Computed values

Formula, Symmetry, System, Functional, Remark, Highest phonon wavenumber at q = 0 (without LO–TO splitting) [cm⁻¹]
GdC2, #15, -, PET-OMat-S (machine-learned potential), without LO-TO splitting, 1675
Sc3Pd2Al4, #174, -, PET-OMAD-S (machine-learned potential), without LO-TO splitting, 323
KCu3S2, #166, -, PET-OMAD-S (machine-learned potential), without LO-TO splitting, 233
IrGe2, #225, -, PBEsol, without LO-TO splitting, 184
Li2MoSe4, Fd-3m, -, PET-OMAD-S (machine-learned potential), without LO-TO splitting, 389
ScNi2, Fd-3m, -, PBEsol, without LO-TO splitting, 342
Fe2InN, #194, -, SevenNet-0 (machine-learned potential), without LO-TO splitting, 164
CrTi2NbN4, #160, -, MACE-MPA-0 (machine-learned potential), without LO-TO splitting, 546
TaAgCu4, #216, -, HSE06, without LO-TO splitting, 352
SbPOCl8, #62, under 1 GPa pressure, r²SCAN+D3(BJ), without LO-TO splitting, 1150
cubic CsPbCl3, #221, under biaxial strain of -1% in the (001) plane, MACE-MPA-0 (machine-learned potential), without LO-TO splitting, 122
TaCo2Al3, #123, -, SevenNet-0 (machine-learned potential), without LO-TO splitting, 371
MgSn2PbTe4, P2/m, -, PET-MAD-S 1.6 (machine-learned potential), without LO-TO splitting, 164
Pt10PbGe, #47, -, PBEsol, without LO-TO splitting, 196
Ba4SrTe5, R-3m, -, PET-MAD-S 1.6 (machine-learned potential), without LO-TO splitting, 144
NaBrF6, #166, -, SevenNet-l3i5 (machine-learned potential), without LO-TO splitting, 538
TaSn, #194, -, PBEsol, without LO-TO splitting, 236
SrAgTeBr, #129, -, PET-OMat-S (machine-learned potential), without LO-TO splitting, 153
TaWCr2C4, #12, -, PET-OMat-S (machine-learned potential), without LO-TO splitting, 665
Ta3PdAu2, #123, -, PBEsol, without LO-TO splitting, 180
ZrMo2, #227, in the unit cell of ZrCo2, r2SCAN, without LO-TO splitting, 554
B2 TaMo, -, -, HSE12s, without LO-TO splitting, 232
Nb4GeC3, #194, -, PET-OMAD-S (machine-learned potential), without LO-TO splitting, 648
Zr2NbWN4, #12, -, SevenNet-l3i5 (machine-learned potential), without LO-TO splitting, 460
GeH3Br, #36, -, rVV10, without LO-TO splitting, 2125
ReCo3, P63/mmc, -, r2SCAN, doubtful; without LO-TO splitting, 292
cubic perovskite BaSiO3, Pm-3m, -, PBEsol, without LO-TO splitting, 512
IrCuO4, I41md, -, PET-OMat-S (machine-learned potential), without LO-TO splitting, 721
CrAs2, #187, -, LDA, without LO-TO splitting, 356
CaPtSi3, #65, -, PBEsol, without LO-TO splitting, 482
In5BAs4Sb2, #156, -, PBEsol, without LO-TO splitting, 589
CsCrTe2, #160, -, LDA, without LO-TO splitting, 220